Within r2SCAN, Sr<sub>3</sub>Ag<sub>2</sub>Fe<sub>2</sub>O<sub>5</sub>Se<sub>2</sub> (space group I4/mmm, No. 139) is found to have an rms thermal displacement of O atoms parallel to c at 298 K of 0.107 Å, a √⟨u_⊥c²⟩ of O at 298 K of 0.095 Å, an rms thermal displacement of Se atoms parallel to c at 298 K of 0.097 Å and a √⟨u_⊥c²⟩ of Se at 298 K of 0.094 Å.

BaSrS<sub>2</sub> (space group R-3m, No. 166) was studied in r2SCAN and r2SCAN+rVV10, where its ω<sub>LO</sub>,max equals 275 cm^-1.

LaNiCu<sub>4</sub> (space group P-6m2, No. 187) was studied in r2SCAN, where its ω<sub>p</sub> equals 4.0 eV, its RMS Fermi speed equals 0.46 ×10⁶ m/s, its electronic density of states N(E<sub>F</sub>) for both spin directions equals 0.45 per eV per atom, its total e–ph coupling constant equals 0.28, its λ<sub>tr</sub> equals 0.30 and its phonon energy ħω where cumulative λ<sub>tr</sub>(ω) reaches λ<sub>tr</sub>/2 equals 13 meV.

Cs<sub>2</sub>B<sub>6</sub>H<sub>6</sub> (space group Fm-3m, No. 225) was studied in r2SCAN, where its one-dimensional r.m.s. amplitude of vibration of cesium atoms at 0 K equals 0.052 Å, its one-dimensional r.m.s. amplitude of vibration of boron atoms at 0 K equals 0.075 Å and its one-dimensional r.m.s. amplitude of vibration of hydrogen atoms at 0 K equals 0.154 Å.

Ba2SrIn2O6 (space group I4/mmm) was studied in r2SCAN, where its ω<sub>LO</sub>,max equals 635 cm^-1.

Free carriers (electrons) in Sr(ClO<sub>3</sub>)<sub>2</sub> (space group Fdd2, No. 43) was studied in r2SCAN + SOC, where its Seebeck coefficient S at T = 900 K and doping concentration 1e+18 cm⁻³ equals -783 μV/K, its Seebeck coefficient S at T = 900 K and doping concentration 1e+19 cm⁻³ equals -585 μV/K, its Seebeck coefficient S at T = 900 K and doping concentration 1e+20 cm⁻³ equals -387 μV/K and its Seebeck coefficient S at T = 900 K and doping concentration 1e+21 cm⁻³ equals -191 μV/K.

Holes in cubic La2O3 (space group Ia-3) was studied in HSE06 + SOC, where its Seebeck coefficient S at T = 600 K and doping concentration 1e+18 cm⁻³ equals 738 μV/K, its Seebeck coefficient S at T = 600 K and doping concentration 1e+19 cm⁻³ equals 540 μV/K, its Seebeck coefficient S at T = 600 K and doping concentration 1e+20 cm⁻³ equals 344 μV/K and its Seebeck coefficient S at T = 600 K and doping concentration 1e+21 cm⁻³ equals 164 μV/K.

VO(AsO<sub>4</sub>) (space group P2<sub>1</sub>/c, No. 14) (absolute temperature 600 K) was studied in r2SCAN+rVV10, where its cubic anharmonicity of the forces at classical thermal amplitudes as a percentage of the harmonic term equals 21, its % of heat-carrying phonon scattering from 4ph processes equals 17 and its wave-like tunneling share of κ<sub>L</sub> in percent equals 18.

Within HSE06 + SOC, free carriers (electrons) in LuAl<sub>3</sub>C<sub>3</sub> (space group P6<sub>3</sub>/mmc, No. 194) is found to have a (PF/τ)_max (300 K) of 10 ×10¹⁰ W/(m K² s), a (PF/τ)_max (600 K) of 29 ×10¹⁰ W/(m K² s) and a (PF/τ)_max (900 K) of 54 ×10¹⁰ W/(m K² s).

Within HSE06, Rb<sub>2</sub>KCoF<sub>6</sub> (space group C2/m, No. 12) is found to have an electronic part of the relative permittivity (ε<sub>el</sub>) of 2.14, a RI of 1.46, a n<sub>max</sub> − n<sub>min</sub> of 0.009, a normal-incidence reflectance below the band gap of 0.035 and an α<sub>e</sub> of 11.3 Å³ per formula unit.

MnVSbO<sub>6</sub> (space group Pbcn, No. 60) was studied in r2SCAN+U, where its mean on-site interatomic force constant (IFC) for Mn equals 133 N/m, its mean on-site interatomic force constant (IFC) for V equals 592 N/m, its mean on-site interatomic force constant (IFC) for Sb equals 557 N/m and its mean on-site interatomic force constant (IFC) for O equals 239 N/m.

Within r2SCAN, Y<sub>3</sub>ONS<sub>2</sub> (space group C2/m, No. 12) is found to have an Y–N nearest-neighbor distance of 2.15 Å, an Y–O nearest-neighbor distance of 2.24 Å and an Y–S nearest-neighbor distance of 2.74 Å.